{"formula": "rhombohedral Ba12PtAu6", "sg": "#148", "xc": "r2SCAN+rVV10", "formation energy [eV per atom]": -0.57}